Simulation summary

DFT-r2SCAN predicts that RbAgYF5 (C2/c) has an effective mass of holes in the b direction of 13 mₑ, a hole effective mass at 16° from [101] of 14 mₑ and a hole effective mass at 7° from [10−1] of 38 mₑ.
DFT-r2SCAN predicts that Ba2YF7 (C2/c) has an out-of-plane hole effective mass (⊥ ab) of 3.7 mₑ and an effective mass of holes in the b direction of 18 mₑ.
DFT-r2SCAN gives Ge2O5Sr (Cmce) an a-axis hole mass m_h,a of 0.85 mₑ, an effective mass of holes in the b direction of 7.4 mₑ and a m*_h,∥c of 20 mₑ.
DFT-r2SCAN gives AsF4Rb (P21) an effective mass of holes in the b direction of 7.6 mₑ and a valence-band hole effective mass at an angle of 5° to the reciprocal axis c* of 19 mₑ.
r2SCAN+U gives Cu2Fe3Nb(PO4)6 (P1) a hole eff. mass (5° from a) of 4.8 mₑ and a hole effective mass at 27° from [110] of 16 mₑ.
DFT-r2SCAN predicts that AcGaIrO6 (P312) has a m* of holes parallel to the (001) plane of 4.0 mₑ and a m*_h,∥c of 8.0 mₑ.
DFT-r2SCAN gives Cm2ReO5 (I4/m) a m* of holes parallel to the (001) plane of 12 mₑ and a m*_h,∥c of 1.9 mₑ.
r2SCAN+rVV10 predicts that C6H10Ba2O12S2 (P21/m) has a m* of holes at 6° from the c-axis of 16 mₑ, an effective hole mass along a direction tilted 6° from the normal to the b–c plane of 22 mₑ and an effective mass of holes in the b direction of 46 mₑ.
DFT-r2SCAN gives FeO6PbPt (P-3) a m* of holes parallel to the (001) plane of 4.3 mₑ and a m*_h,∥c of 9.4 mₑ.
r2SCAN+rVV10 gives Na2SnTe4Th (P2/m) a valence-band hole effective mass at an angle of 4° to the reciprocal axis c* of 0.38 mₑ, an effective mass of holes in the b direction of 0.76 mₑ and a hole eff. mass (4° from a) of 2.0 mₑ.
DFT-r2SCAN gives Li6Nb2O7 (P-1) an effective hole mass along a direction tilted 34° from the normal to the b–c plane of 0.41 mₑ and a hole effective mass at 28° from the b axis of 7.0 mₑ.
r2SCAN+rVV10 gives Cl8SnY2 (C2/m) a m* of holes at 27° from the c-axis of 1.6 mₑ, an effective mass of holes in the b direction of 4.9 mₑ and a hole effective mass at 8° from [10−1] of 7.2 mₑ.